Computed values

LC-ωPBE-D3(BJ)/SMD//B3LYP-D4 predicts that the HF + SiH₂(OH)(SiH₂OH) reaction yielding SiH₂F(OH) + SiH₃(OH) in water (undissociated solutes at 1 mol L⁻¹ in pure water, no explicit solvent molecules) (remark: checked against only a few measurements; the continuum hydrates HF too weakly) has a free energy of reaction ΔGr (T = 25 °C) of -146.8 kJ mol⁻¹.
ωB97M-V/C-PCM//B3LYP-D4 gives the aqueous reaction H2O + Ge(OH)(GeH3)3 → GeH4 + Ge(OH)2(GeH3)2 (undissociated molecules at 1 mol/L in pure water, no explicit solvent) (remark: checked against only a few measurements) a free energy of reaction ΔGr (T = 25 °C) of -12.5 kJ mol⁻¹.
ωB97M-V/C-PCM//B3LYP-D4 predicts that the CH₃C(O)OOH + SiH(SiH₃)₂(OSiH₃) reaction yielding CH₃COOH + SiH(SiH₃)(OSiH₃)₂ in water (undissociated solutes at 1 mol L⁻¹ in pure water, no explicit solvent molecules) (remark: checked against only a few measurements) has a free energy of reaction ΔGr (T = 25 °C) of -531.7 kJ mol⁻¹.
LC-ωPBE-D3(BJ)/SMD//B3LYP-D4 gives the aqueous-phase reaction between H₃PO₄ and Si(OH)₃(CH₂SiH₃) giving Si(OH)₃(OP(O)(OH)₂) and SiH₃(CH₃) (undissociated solutes at 1 mol L⁻¹ in pure water, no explicit solvent molecules) (remark: checked against only a few measurements) a free energy of reaction ΔGr (T = 25 °C) of -83.9 kJ mol⁻¹.
DLPNO-CCSD(T)/CBS//B3LYP-D4 plus ωB97M-V/SMD solvation predicts that the aqueous reaction SiF3(OSi(OSiH3)3) + H3PO4 → SiF3(OP(O)(OH)2) + Si(OH)(OSiH3)3 (undissociated molecules at 1 mol/L in pure water, no explicit solvent) (remark: checked against only a few measurements) has a free energy of reaction ΔGr (T = 25 °C) of 19.5 kJ mol⁻¹.
ωB97M-V/SMD//B3LYP-D4 gives the aqueous process that converts H₂O₂ + Al(OH)₂(OAlF₂(H₂O))(H₂O) to AlF₂(OOH)(H₂O) + Al(OH)₃(H₂O) (undissociated solutes at 1 mol L⁻¹ in pure water, no explicit solvent molecules) (remark: checked against only a few measurements) a free energy of reaction ΔGr (T = 25 °C) of 54.5 kJ mol⁻¹ and a ΔE_rxn (electronic) of 69.7 kJ mol⁻¹.
ωB97M-V/C-PCM//B3LYP-D4 gives the CH₃C(O)OOH + Si(OH)(GeH₃)(SiH₃)₂ reaction yielding CH₃COOH + Si(OH)(GeH₃)(SiH₃)(OSiH₃) in water (undissociated solutes at 1 mol L⁻¹ in pure water, no explicit solvent molecules) (remark: checked against only a few measurements) a free energy of reaction ΔGr (T = 25 °C) of -522.3 kJ mol⁻¹.
ωB97M-V/SMD//B3LYP-D4 gives the aqueous reaction HF + Y(OH)2(OY(OH)2(H2O))(H2O) → YF(OH)2(H2O) + Y(OH)3(H2O) (undissociated molecules at 1 mol/L in pure water, no explicit solvent) (remark: checked against only a few measurements; the continuum hydrates HF too weakly) a free energy of reaction ΔGr (T = 25 °C) of -29.6 kJ mol⁻¹ and a ΔE_rxn (electronic) of -16.9 kJ mol⁻¹.
ωB97M-V/C-PCM//B3LYP-D4 gives the aqueous reaction H2O2 + Sc(OH)2(NHSc(OH)2(H2O))(H2O) → Sc(OH)2(OOH)(H2O) + Sc(OH)2(NH2)(H2O) (undissociated molecules at 1 mol/L in pure water, no explicit solvent) (remark: checked against only a few measurements) a free energy of reaction ΔGr (T = 25 °C) of -60.0 kJ mol⁻¹.
DLPNO-CCSD(T)/CBS//B3LYP-D4 plus ωB97M-V/SMD solvation gives the H₂O₂ + GeH(OH)(GeH₃)₂ reaction yielding H₂O + Ge(OH)₂(GeH₃)₂ in water (undissociated solutes at 1 mol L⁻¹ in pure water, no explicit solvent molecules) (remark: checked against only a few measurements) a free energy of reaction ΔGr (T = 25 °C) of -385.4 kJ mol⁻¹.
LC-ωPBE-D3(BJ)/SMD//B3LYP-D4 predicts that the aqueous reaction HF + H9N3O2Si3 (SMILES O[Si]1(O)N[SiH2]N[SiH2]N1) → SiF(OH)2(NHSiH2NHSiH2NH2) (undissociated solutes at 1 mol L⁻¹ in pure water, no explicit solvent molecules) (remark: checked against only a few measurements; the continuum hydrates HF too weakly) has a free energy of reaction ΔGr (T = 25 °C) of -65.5 kJ mol⁻¹.
r2SCAN-D4/SMD//B3LYP-D4 predicts that H₂SO₄ + Si(OH)₃(OSiF₃) → SiF₃(OS(O)₂(OH)) + Si(OH)₄ in water (undissociated solutes at 1 mol L⁻¹ in pure water, no explicit solvent molecules) (remark: checked against only a few measurements) has a free energy of reaction ΔGr (T = 25 °C) of 48.2 kJ mol⁻¹.
DLPNO-CCSD(T)/CBS//B3LYP-D4 plus ωB97M-V/SMD solvation gives the aqueous-phase reaction between H₃PO₄ and SiH(OH)₂(NHSiH₃) giving P(O)(OH)₂(OSiH(OH)₂) and SiH₃(NH₂) (undissociated solutes at 1 mol L⁻¹ in pure water, no explicit solvent molecules) (remark: checked against only a few measurements) a free energy of reaction ΔGr (T = 25 °C) of -30.7 kJ mol⁻¹.
r2SCAN-D4/SMD//B3LYP-D4 predicts that the H₂O + Si(OH)(SiH₃)₂(SnH₃) reaction yielding Si(OH)₂(SiH₃)(SnH₃) + SiH₄ in water (undissociated solutes at 1 mol L⁻¹ in pure water, no explicit solvent molecules) (remark: checked against only a few measurements) has a free energy of reaction ΔGr (T = 25 °C) of -89.5 kJ mol⁻¹.
r2SCAN-D4/SMD//B3LYP-D4 predicts that the CH₃C(O)OOH + Si(SiH₃)₄ reaction yielding CH₃COOH + Si(SiH₃)₃(OSiH₃) in water (undissociated solutes at 1 mol L⁻¹ in pure water, no explicit solvent molecules) (remark: checked against only a few measurements) has a free energy of reaction ΔGr (T = 25 °C) of -445.5 kJ mol⁻¹.
DLPNO-CCSD(T)/CBS//B3LYP-D4 plus ωB97M-V/SMD solvation gives the aqueous reaction NH2OH + Ti(OH)3(OTi(OH)3) → Ti(OH)3(ONH2) + Ti(OH)4 (undissociated molecules at 1 mol/L in pure water, no explicit solvent) (remark: checked against only a few measurements) a free energy of reaction ΔGr (T = 25 °C) of -4.4 kJ mol⁻¹.
DLPNO-CCSD(T)/CBS//B3LYP-D4 plus ωB97M-V/SMD solvation gives the aqueous reaction Si(CH3)2(OCH3)(CH2OC(O)(C(CH3)(=CH2))) + H2O → Si(OH)(CH3)2(CH2OC(O)(C(CH3)(=CH2))) + CH3OH (undissociated solutes at 1 mol L⁻¹ in pure water, no explicit solvent molecules) (remark: checked against only a few measurements) a free energy of reaction ΔGr (T = 25 °C) of -9.4 kJ mol⁻¹.
DLPNO-CCSD(T)/CBS//B3LYP-D4 plus ωB97M-V/SMD solvation gives the H₂O + SiH₄ reaction yielding SiH₃(OH) + H₂ in water (undissociated solutes at 1 mol L⁻¹ in pure water, no explicit solvent molecules) (remark: checked against only a few measurements) a free energy of reaction ΔGr (T = 25 °C) of -54.7 kJ mol⁻¹.
DLPNO-CCSD(T)/CBS//B3LYP-D4 plus ωB97M-V/SMD solvation gives the HBr + In(OH)₂(NH₂)(H₂O) reaction yielding NH₃ + InBr(OH)₂(H₂O) in water (undissociated solutes at 1 mol L⁻¹ in pure water, no explicit solvent molecules) (remark: checked against only a few measurements) a free energy of reaction ΔGr (T = 25 °C) of -68.0 kJ mol⁻¹.
ωB97M-V/SMD//B3LYP-D4 gives the conversion of HF + Ti(OH)₃(NHTi(OH)₃) to Ti(OH)₃(NH₂) + TiF(OH)₃ in water (undissociated solutes at 1 mol L⁻¹ in pure water, no explicit solvent molecules) (remark: checked against only a few measurements; the continuum hydrates HF too weakly) a free energy of reaction ΔGr (T = 25 °C) of -124.3 kJ mol⁻¹ and a ΔE_rxn (electronic) of -107.8 kJ mol⁻¹.
DLPNO-CCSD(T)/CBS//B3LYP-D4 plus ωB97M-V/SMD solvation gives the conversion of H₂O + Hf(OH)₃(OAl(OH)₂(H₂O)) to Al(OH)₃(H₂O) + Hf(OH)₄ in water (undissociated solutes at 1 mol L⁻¹ in pure water, no explicit solvent molecules) (remark: checked against only a few measurements) a free energy of reaction ΔGr (T = 25 °C) of 16.6 kJ mol⁻¹.
DLPNO-CCSD(T)/CBS//B3LYP-D4 plus ωB97M-V/SMD solvation predicts that the CH₃C(O)OOH + GeH(GeH₃)₃ reaction yielding CH₃COOH + GeH(GeH₃)₂(OGeH₃) in water (undissociated solutes at 1 mol L⁻¹ in pure water, no explicit solvent molecules) (remark: checked against only a few measurements) has a free energy of reaction ΔGr (T = 25 °C) of -341.5 kJ mol⁻¹.
DLPNO-CCSD(T)/CBS//B3LYP-D4 plus ωB97M-V/SMD solvation gives the aqueous-phase reaction between SiF₂(NH₂)₂ and H₃PO₄ giving SiF₂(NH₂)(OP(O)(OH)₂) and NH₃ (undissociated solutes at 1 mol L⁻¹ in pure water, no explicit solvent molecules) (remark: checked against only a few measurements) a free energy of reaction ΔGr (T = 25 °C) of -27.3 kJ mol⁻¹.
DLPNO-CCSD(T)/CBS//B3LYP-D4 plus ωB97M-V/SMD solvation predicts that the aqueous reaction HCl + GeCl3(OGeH3) → GeCl4 + GeH3(OH) (undissociated molecules at 1 mol/L in pure water, no explicit solvent) (remark: checked against only a few measurements) has a free energy of reaction ΔGr (T = 25 °C) of -9.9 kJ mol⁻¹.
PBE0-D3(BJ)/SMD//B3LYP-D4 predicts that the aqueous reaction HF + H10N6Si4 (SMILES N1[SiH]2N[SiH]3N[SiH]1N[SiH](N2)N3) → H11FN6Si4 (SMILES N[SiH]1N[SiH]2N[SiH](F)N[SiH](N1)N2) (undissociated molecules at 1 mol/L in pure water, no explicit solvent) (remark: checked against only a few measurements; the continuum hydrates HF too weakly) has a free energy of reaction ΔGr (T = 25 °C) of -134.1 kJ mol⁻¹.
r2SCAN-D4/SMD//B3LYP-D4 predicts that the conversion of H₂O₂ + Nb(O)(OH)₂(NHNb(O)(OH)₂) to Nb(O)(OH)₂(NH₂) + Nb(O)(OH)₂(OOH) in water (undissociated solutes at 1 mol L⁻¹ in pure water, no explicit solvent molecules) (remark: checked against only a few measurements) has a free energy of reaction ΔGr (T = 25 °C) of -59.7 kJ mol⁻¹.
LC-ωPBE-D3(BJ)/SMD//B3LYP-D4 gives the aqueous reaction H2O2 + GeHF(GeH3)2 → H2O + GeF(OH)(GeH3)2 (undissociated molecules at 1 mol/L in pure water, no explicit solvent) (remark: checked against only a few measurements) a free energy of reaction ΔGr (T = 25 °C) of -375.7 kJ mol⁻¹.
DLPNO-CCSD(T)/CBS//B3LYP-D4 plus ωB97M-V/SMD solvation predicts that the aqueous reaction HF + SiHF2(OH) → SiF3(OH) + H2 (undissociated molecules at 1 mol/L in pure water, no explicit solvent) (remark: checked against only a few measurements; the continuum hydrates HF too weakly) has a free energy of reaction ΔGr (T = 25 °C) of -108.5 kJ mol⁻¹.
ωB97M-V/SMD//B3LYP-D4 gives the reaction Ti(OH)₃(NHTi(OH)₃) + NH₃ = 2 Ti(OH)₃(NH₂) in aqueous medium (undissociated solutes at 1 mol L⁻¹ in pure water, no explicit solvent molecules) (remark: checked against only a few measurements) a free energy of reaction ΔGr (T = 25 °C) of -60.9 kJ mol⁻¹ and a ΔE_rxn (electronic) of -59.2 kJ mol⁻¹.
LC-ωPBE-D3(BJ)/SMD//B3LYP-D4 gives the aqueous reaction HF + H8F2O5Si5 (SMILES F[Si]1(F)O[SiH2]O[SiH2]O[SiH2]O[SiH2]O1) → SiF3(OSiH2OSiH2OSiH2OSiH2OH) (undissociated solutes at 1 mol L⁻¹ in pure water, no explicit solvent molecules) (remark: checked against only a few measurements; the continuum hydrates HF too weakly) a free energy of reaction ΔGr (T = 25 °C) of 8.1 kJ mol⁻¹.
DLPNO-CCSD(T)/CBS//B3LYP-D4 plus ωB97M-V/SMD solvation predicts that CH₃COOH + Si(OH)₄ → Si(OH)₃(OC(O)(CH₃)) + H₂O in water (undissociated solutes at 1 mol L⁻¹ in pure water, no explicit solvent molecules) (remark: checked against only a few measurements) has a free energy of reaction ΔGr (T = 25 °C) of 22.6 kJ mol⁻¹.
r2SCAN-D4/SMD//B3LYP-D4 predicts that the aqueous process that converts HCl + Ga(OH)₂(NHGa(OH)₂(H₂O))(H₂O) to Ga(OH)₂(NH₂)(H₂O) + GaCl(OH)₂(H₂O) (undissociated solutes at 1 mol L⁻¹ in pure water, no explicit solvent molecules) (remark: checked against only a few measurements) has a free energy of reaction ΔGr (T = 25 °C) of -72.7 kJ mol⁻¹.